crystal  space group  theory  remark  formation enthalpy [eV atom⁻¹]
Ti₃MoCu₂  P4/mmm, #123  DFT (LDA)  doubtful: it includes the strain energy of another functional's geometry  -0.11